DFT results

1. WPt$_4$Cu$_3$ (#139): HSE06 density of electronic states g(E) within roughly 0.2 eV on either side of the Fermi level 0.303 states/eV per atom